- Ag_Al substitution at the Σ3 (112)[1-10] STGB in CsCl-type NiAl, 4.98 solute atoms per nm²: LAK + Landauer transport (remark: the same calculation in r2SCAN missed its lab check on pure metals' clean boundaries; the solute changed the boundary's structure; may not be converged) solute contribution to the specific grain boundary resistance 0.114 fΩ m², AR 0.420 fΩ m², 1 − T̄ (T̄ = mean electron transmission probability) 30.5 %, Landauer conductance per unit area 0.7262 ×10¹⁵ S/m²
- Cu impurity at the bcc Mo Σ9 (114)[1-10] symmetric tilt GB, substituting for Mo, 4.75 solute atoms per nm²: r2SCAN + Landauer transport (remark: this method missed its lab check on pure metals' clean boundaries; may not be converged) solute contribution to the specific grain boundary resistance 0.138 fΩ m², AR 1.03 fΩ m², 1 − T̄ (T̄ = mean electron transmission probability) 55.9 %, Landauer conductance per unit area 0.5428 ×10¹⁵ S/m²
- Cl at the Σ9 symmetric tilt GB in fcc Rh with boundary plane (221) and tilt axis [1-10], substituting for Rh, 4.62 solute atoms per nm²: LAK + Landauer transport (remark: the same calculation in r2SCAN missed its lab check on pure metals' clean boundaries; the solute changed the boundary's structure; may not be converged) solute contribution to the specific grain boundary resistance 0.142 fΩ m², AR 0.538 fΩ m², 1 − T̄ (T̄ = mean electron transmission probability) 55.1 %, Landauer conductance per unit area 1.023 ×10¹⁵ S/m²
- Ag at the Σ9 symmetric tilt GB in fcc Cu with boundary plane (221) and tilt axis [1-10], substituting for Cu, 2.61 solute atoms per nm²: LAK + Landauer transport (remark: the same calculation in r2SCAN missed its lab check on pure metals' clean boundaries) solute contribution to the specific grain boundary resistance 0.013 fΩ m², AR 0.267 fΩ m², 1 − T̄ (T̄ = mean electron transmission probability) 23.3 %, Landauer conductance per unit area 0.8731 ×10¹⁵ S/m²
- Ti at the Σ7 [0001] symmetric tilt grain boundary with (21-30) boundary plane in hcp Ru, substituting for Ru, 3.28 solute atoms per nm²: PBEsol + Landauer transport (remark: the same calculation in r2SCAN missed its lab check on pure metals' clean boundaries; may not be converged) solute contribution to the specific grain boundary resistance 0.114 fΩ m², AR 0.694 fΩ m², 1 − T̄ (T̄ = mean electron transmission probability) 50.3 %, Landauer conductance per unit area 0.7244 ×10¹⁵ S/m²
- S occupying Si sites at the (113) twin plane in C54 TiSi2, 1.4 solute atoms per nm², with a the shortest axis and c the longest: r2SCAN + Landauer transport (remark: this method missed its lab check on pure metals' clean boundaries; may not be converged) solute contribution to the specific grain boundary resistance 0.38 fΩ m², AR 2.05 fΩ m², 1 − T̄ (T̄ = mean electron transmission probability) 55.3 %, Landauer conductance per unit area 0.2689 ×10¹⁵ S/m²
- Si at the Σ11 (113)[1-10] symmetric tilt grain boundary in fcc Ir, substituting for Ir, 2.72 solute atoms per nm²: PBEsol + Landauer transport (remark: the same calculation in r2SCAN missed its lab check on pure metals' clean boundaries; may not be converged) solute contribution to the specific grain boundary resistance 0.186 fΩ m², AR 0.465 fΩ m², 1 − T̄ (T̄ = mean electron transmission probability) 48.8 %, Landauer conductance per unit area 1.050 ×10¹⁵ S/m²
- interstitial C at the (211) twin boundary in θ-CuAl2, 2.71 solute atoms per nm²: r2SCAN + Landauer transport (remark: this method missed its lab check on pure metals' clean boundaries; may include another fault beside the boundary; the solute changed the boundary's structure; may not be converged) solute contribution to the specific grain boundary resistance 0.203 fΩ m², AR 1.12 fΩ m², 1 − T̄ (T̄ = mean electron transmission probability) 51.5 %, Landauer conductance per unit area 0.4611 ×10¹⁵ S/m²
- S at the asymmetric 61.9° grain boundary (1 -5 5)/(-7 -1 1) (Σ17) in fluorite CoSi2, lowest arrangement found, 3.96 solute atoms per nm²: LAK + Landauer transport (remark: the same calculation in r2SCAN missed its lab check on pure metals' clean boundaries; the solute changed the boundary's structure; may not be converged) solute contribution to the specific grain boundary resistance -0.11 fΩ m², AR 2.98 fΩ m², average probability that an electron coming from the (1 -5 5) grain is reflected 70.4 %, average probability that an electron coming from the (-7 -1 1) grain is reflected 70.0 %, Landauer conductance per unit area 0.2355 ×10¹⁵ S/m²
- substitutional Cl on the Ru site at the Σ5(310)[001] symmetric tilt grain boundary of CsCl-type RuAl, GB solute coverage = 3.55 atoms nm⁻²: r2SCAN + Landauer transport (remark: this method missed its lab check on pure metals' clean boundaries; may not be converged) solute contribution to the specific grain boundary resistance 0.050 fΩ m², AR 2.44 fΩ m², 1 − T̄ (T̄ = mean electron transmission probability) 76.1 %, Landauer conductance per unit area 0.3122 ×10¹⁵ S/m²
- Σ5 (210) symmetric tilt grain boundary about the [001] axis in L12 Al3Sc, with S substituting for Sc, 0.89 solute atoms per nm²: r2SCAN + Landauer transport (remark: this method missed its lab check on pure metals' clean boundaries; may not be converged) solute contribution to the specific grain boundary resistance 0.39 fΩ m², AR 1.93 fΩ m², 1 − T̄ (T̄ = mean electron transmission probability) 52.6 %, Landauer conductance per unit area 0.2729 ×10¹⁵ S/m²
- Mo on the Ni site at the (110) twin boundary in MnP-type NiSi, 1.47 solute atoms per nm²: r2SCAN + Landauer transport (remark: this method missed its lab check on pure metals' clean boundaries; may not be converged) solute contribution to the specific grain boundary resistance 0.43 fΩ m², AR 1.60 fΩ m², 1 − T̄ (T̄ = mean electron transmission probability) 49.2 %, Landauer conductance per unit area 0.3076 ×10¹⁵ S/m²